First-principles data

Crystal; Space group; Case; Functional; Surface energy γ [J/m²]
Ca3GeS2; Cmcm; (010) surface; r2SCAN; 0.47